Calculated properties

r²SCAN+rVV10 run on CsTbZnTeSe2 (Cmcm) finished: valence-band separation Ev1 − Ev2 = 0.08 eV